{"formula": "amorphous Si3N4, surface groups: 4.3 NH2/nm² + 4.3 NH/nm²", "case": "reaction Ru(tmm)(CO)3 → Ru(tmm)(CO)2* + CO (Ru(tmm)(CO)3 = tricarbonyl(trimethylenemethane)ruthenium) at a full inhibitor layer of acetylacetone (enol) (bound by Hacac + NH2* → C5H7O2* + NH3; 3.4 per nm²), lateral cell area 1.16 nm², under 10 Pa of gas", "xc": "transition-state theory on HSE06-D3(BJ)//r²SCAN+rVV10", "remark": "not checked against measurements; from a constrained structure, not a true saddle; its edge-sharing tetrahedra may be unusually reactive; one patch of a glass that a learned potential made; the slab has a lower form; with estimated vibrations", "log10 of the rate constant of the reaction from the adsorbed state in s⁻¹ (250 °C)": -49.3}
{"formula": "the reaction Ru(EtCp)2* → Ru(EtCp)* + (EtCp)* on Ru(0001) precovered with 1.3 (EtCp) per nm²", "case": "1.59 nm² cell", "xc": "RPBE//rev-vdW-DF2", "remark": "the clean surface's value is doubtful; DFT didn't follow the whole path", "energy of the transition state less that on the clean surface, both relative to the gas [eV]": 0.05}
{"formula": "SiH3N(CH3)2 adsorbed on Si-terminated ZrSi2(021) (axes c < a < b)", "xc": "rev-vdW-DF2", "remark": "this method missed its lab check on binding energies", "harmonic free energy of adsorption at 10 Pa (200 °C) [eV]": 0.27, "harmonic free energy of adsorption at 10 Pa (300 °C) [eV]": 0.57, "harmonic free energy of adsorption at 10 Pa (400 °C) [eV]": 0.86}
{"formula": "vacancy-compensated Ba-doped Pca2₁ ZrO2, Ba on 3.12% of cation sites and vacancies on 1.56% of O sites", "case": "ε = +1% (biaxial), (111) film, Zr31BaO63 SQS supercell, uniform P reversal along the tetragonal-mediated path", "xc": "HSE06 on r²SCAN+rVV10 geometries", "remark": "not checked against measurements; the reversed state isn't stable", "barrier to reach the tetragonal phase [meV per formula unit]": 29.6}
{"formula": "In2O3 with an amorphous structure", "case": "O atom (bonded to 3 In; 3.41 Å from the defect) at interstitial H (charge -1; as a hydroxyl; nearest metals In at 2.2 Å, In at 2.4 Å, In at 2.5 Å, In at 3.0 Å and In at 3.4 Å)", "xc": "HSE06 on r²SCAN geometries", "remark": "such values missed their lab check; a learned potential made the glass; it may ionize in a larger cell; metals trap two of the electrons, and in HSE06 such forms are almost never as stable as charge +1", "quadrupole coupling C_Q of ¹⁷O [MHz]": 5.54}
{"formula": "O dangling bond (backed by one Si) with added H near the interface of SiO2 on Si(110)", "case": "z = 5.8 Å into amorphous SiO2, with z = 0 at interface 1", "xc": "HSE06 hybrid DFT", "remark": "one site in one model; shallow levels aren't counted; a lower structure may be missing", "stable charge across the gap of Si [e]": 0.00}
{"formula": "gaseous GeMeF2⁺", "case": "singlet, cation of: difluoro(methyl)germanium", "xc": "ωB97X-D3(BJ)", "zero-point energy [eV]": 1.131, "lowest harmonic wavenumber [cm-1]": 63, "highest harmonic wavenumber [cm-1]": 3197}
{"formula": "SiCl3I adsorbate on the Si termination of HfSi(210) (axis convention b < c < a)", "xc": "r²SCAN+rVV10//rev-vdW-DF2", "remark": "the same calculation in rev-vdW-DF2 missed its lab check; an adsorbate has partly split", "adsorption energy (negative if bound) [eV]": -2.08, "formation energy (against HCl(g), SiH4(g), HI(g) and H2(g)) [eV]": -5.22}
{"formula": "O at the coincidence-site interface formed by joining Mo(110) to Ti(0001)", "case": "area per solute 1.05 nm², surface cell ratio 15:14, relative rotation 0.4°, residual Ti strain 1.4% / -0.6%", "xc": "r2SCAN meta-GGA", "remark": "not checked against measurements; an idealized interface, with no sites tried inside the Ti; the partner has distorted; a lower, rearranged form isn't counted; the host has moments that may be an artifact", "free-surface segregation energy from an interstitial site in bulk Mo (negative if bound) (solute on the Ti fracture surface) [eV]": -5.85}
{"formula": "InAs (F-43m) with Zn on 1.56% of the In sites (2.8×10²⁰ cm⁻³)", "case": "periodic array of neutral dopants, at the undoped r2SCAN+rVV10 lattice, no spin-orbit coupling", "xc": "r2SCAN meta-GGA", "remark": "not checked against measurements", "Fermi level below the valence band edge (undoped host with as many holes in rigid bands) [eV]": 0.115, "density of states at the Fermi level (undoped host with as many holes in rigid bands) [per eV per cm³]": 3.7e+21}
{"formula": "amorphous InGaZnO4 quenched at 3 K/ps", "case": "O atom (bonded to 2 In and 2 Zn; 2.98 Å from the defect) at an O vacancy holding two H (charge 0; as two H on metals; the missing O was bonded to 2 In, 1 Ga and 1 Zn; nearest metals Ga at 1.7 Å, Zn at 2.0 Å, In at 2.2 Å, In at 2.6 Å and Zn at 3.3 Å)", "xc": "HSE06 on r²SCAN geometries", "remark": "such values missed their lab check; a learned potential made the glass", "quadrupole coupling C_Q of ¹⁷O [MHz]": -1.77}
{"formula": "gas-phase dissociative electron attachment e⁻ + InMe2(dmae) → InMe(dmae) + CH3⁻", "case": "dmae: 2-dimethylaminoethoxo", "xc": "ωB97M-V//ωB97X-D3(BJ)", "remark": "not checked against measurements", "thermochemical threshold energy at 0 K [eV]": 2.76}
{"formula": "reaction of adsorbed SiCH3 with adsorbed H to give adsorbed CH4 and adsorbed Si on the Si-terminated (111) surface of CoSi2", "xc": "rev-vdW-DF2", "C-Si distance in the transition state (breaking bond) [Å]": 2.17, "C-H distance in the transition state (forming bond) [Å]": 1.38, "magnitude of the transition state's imaginary frequency (rigid slab) [cm-1]": 1395, "net Bader charge on the adsorbate in the transition state [e]": 0.32, "zero-point correction to the forward barrier [eV]": -0.07}
{"formula": "Cu2O(100) at a bridging OH coverage of 5.6 nm⁻² (a proxy for the native oxide on Cu) versus amorphous SiO2 at a surface OH coverage of 4.1 nm⁻²", "case": "initial uptake of WCl5 with no inhibitor, 10 Pa precursor partial pressure", "xc": "transition-state theory on r²SCAN+rVV10 (no better than guessing on published processes)", "remark": "this method missed its lab check on sticking probabilities; first steps on ideal surfaces, not a film's selectivity; one patch of a glass that a learned potential made; the slab has a lower form; this approach missed its lab check on selectivity", "log10 of the uptake rate on oxidised Cu over that on SiO2 (250 °C)": 0.1, "log10 of the uptake rate on oxidised Cu over that on SiO2 (400 °C)": 0.7, "log10 of the uptake rate on oxidised Cu over that on SiO2 (550 °C)": 1.2}
{"formula": "amorphous In-Ga-Zn-O (In:Ga:Zn = 3:2:1)", "case": "O atom (bonded to 4 In; 3.25 Å from the defect) at an O vacancy holding one H (charge -1; as H on metal; the missing O was bonded to 2 In, 1 Ga and 1 Zn; nearest metals Ga at 2.1 Å, In at 2.1 Å, Zn at 2.4 Å, In at 2.5 Å and In at 3.6 Å)", "xc": "r2SCAN meta-GGA", "remark": "such values missed their lab check; a learned potential made the glass; metals trap two of the electrons, and in HSE06 such forms are almost never as stable as charge +1; includes a lasting rearrangement of the glass", "quadrupole coupling C_Q of ¹⁷O [MHz]": 2.36, "field-gradient asymmetry η": 0.80}
{"formula": "amorphous-phase Ta2O5", "case": "reaction Ta-O + H2 → Ta-H + H-O of one molecule with one Ta-O bond, for one 1.92 Å Ta–O bond chosen for its low-energy transition state, attacked Ta coordinated by 5 O, leaving O by 2 Ta, Ta–O–Ta angle 132°", "xc": "rev-vdW-DF2 on r²SCAN+rVV10 geometries", "remark": "barely checked against measurements; a learned potential made the glass; probably about 0.2 eV too low, to judge by coupled cluster on molecules; the search is unsure in glasses with a metal; reducing the cations instead may be far more favourable; the attacked bond doesn't fully break", "transition-state energy (relative to the free gas and the empty glass) [eV]": 1.13, "activation barrier (from the molecule's lowest state beside the bond) [eV]": 0.89}